Simulation summary

Compound; Method; Valence band offset (film relative to the substrate) [eV]; Conduction band offset (film relative to the substrate) [eV]; observed
Mg3NF3(100) with a MgAl2O4(100) overlayer; r2SCAN+rVV10 with HSE06 band edges; -1.93; -0.140; -
Fm-3m BaO(100) on P4mm BaTiO3(100), fit 3; r2SCAN+rVV10 with HSE06 band edges; -0.0335; -0.0911; -
CaAl4O7(100) with a MgH2(101) overlayer; r2SCAN+rVV10 with HSE06 band edges; 0.976; -0.0233; -
BeSe(110) with a Ca4Bi2O(001) overlayer; r2SCAN+rVV10 with HSE06 band edges; 2.62; 0.209; -
I-42d AgAlSe2(101) on Fm-3m LiI(100); r2SCAN+rVV10 with HSE06 band edges; 0.567; -2.08; -
CsAgO(110) with a SrO(100) overlayer; r2SCAN+rVV10 with HSE06 band edges; 0.175; 2.22; -
LuVO4(110) with a CaCrO4(110) overlayer, fit 2; r2SCAN+rVV10 with HSE06 band edges; -0.220; -1.08; -
SiC(111)A [F-43m] with an AlN(0001)B overlayer, fit 2; r2SCAN+rVV10 with HSE06 band edges; -2.38; 1.04; the interface of SiC with AlN (wurtzite): valence band offset = 1.7 eV (in size, film, AlN grown on 6H-SiC, strained, extrapolated to zero thickness), conduction band offset = 1.7 eV (AlN's edge is the higher, film, SiC is 4H polytype)
c-BN(110) with a KF(100) overlayer; r2SCAN+rVV10 with HSE06 band edges; -3.93; -1.32; -
Ba3W2O9(11-23) with an ε-GaSe(0001) overlayer; r2SCAN+rVV10 with HSE06 band edges; 1.96; -1.18; -
hexagonal CuAlO2(10-10) with an AlP(110) overlayer; r2SCAN+rVV10 with HSE06 band edges; 0.531; -0.707; -
Lu2O3(100) with an Ar(100) overlayer, fit 2; r2SCAN+rVV10 with HSE06 band edges; -5.40; -0.707; -
P63mc CdBr2(0001) [4H polytype] on R-3m Bi2GeTe4(0001); r2SCAN+rVV10 with HSE06 band edges; -2.67; 0.878; -
SnO2(100) with a Sr4P2O(001) overlayer; r2SCAN+rVV10 with HSE06 band edges; 2.55; 1.61; -
Bi2TeO5(100) with a K2Te(110) overlayer; r2SCAN+rVV10 with HSE06 band edges; 1.29; 0.983; -
CsH(100) with a MgF2(110) overlayer, fit 2; r2SCAN+rVV10 with HSE06 band edges; -4.64; 1.77; -